Calculated properties

## MoNi9Si2 [P4/mmm]
DFT-r2SCAN results
plasma frequency: 2.53 eV
rms Fermi velocity: 1.99 ×10⁵ m/s
resistivity times mean free path: 16.6 ×10⁻¹⁶ Ω m²
lowest plasma frequency: 1.54 eV
highest plasma frequency: 2.91 eV
resistivity times mean free path along best axis: 12.9 ×10⁻¹⁶ Ω m²

## LiBaCoH6 [P312]
DFT-r2SCAN results
energy of formation: -0.4 eV per atom

## LaMn2P2 [I4/mmm]
DFT-r2SCAN results
mean Bader charge (La): 1.52 e
mean Bader charge (Mn): 0.73 e
mean Bader charge (P): -1.49 e

## Mn2TiGa [P4/mmm]
DFT-r2SCAN results
bulk modulus: 108 GPa